Computed values

With r2SCAN, we obtain for the (100) surface of WMo [Cmmm] (11.1 Å film) an electronic density of states near the Fermi level (within about 0.2 eV) of 0.867 states/eV per atom.